Within PBE, Li2Mn3SbO8 (C2/m) is found to have a near-Fermi-level density of states (DOS, window half-width ≈ 0.4 eV) of 0.180 states/eV per atom, a DOS spin polarization near EF of 15.06 % and a maximum atom-resolved spin moment of 3.579 μB.
monoclinic ordered Ba0.5Ca0.5Mg2P2 (P2/m) was studied in PBEsol, where its volume per atom equals 23 Å³ per atom.